At the r2SCAN+rVV10 level, SiMe2(NMe2)2 adsorbed on bare Ti(0001) (coverage 0.84 per nm², intact) (remark: the slab's magnetism is unchecked; the slab's magnetism is probably much exaggerated; at best metastable, as a reacted form is lower in r2SCAN+rVV10) shows a change in surface work function due to the adsorbate of -1.48 eV and an absolute Hirshfeld spin moment of the adsorbate of 0.83 Bohr magnetons.